α-alumina (No. 167), Ge–C complex (Ge_Al–C_Al), charge +1, spin 1/2, about C3 symmetry, nucleus: Al with 6 O at 1.88 to 1.96 Å, 2.75 Å from the atom with the most spin / r²SCAN on HSE06 geometries (remark: the isotropic part lacks core polarization) / isotropic ²⁷Al hyperfine coupling a -7.24 MHz / axial ²⁷Al hyperfine coupling b (A∥ = a + 2b) 1.45 MHz
aluminum nitride, substitutional Ru on the Al site (Ru_Al), charge -1, spin 1, about C3v symmetry, nucleus: Al with 4 N at 1.85 to 1.92 Å, 2.92 Å from the atom with the most spin, mean of 3 alike / DD-PBE0 on HSE06 geometries (remark: the ground state is unsure; the isotropic part lacks core polarization) / isotropic ²⁷Al hyperfine coupling a -0.94 MHz / axial ²⁷Al hyperfine coupling b (A∥ = a + 2b) 0.75 MHz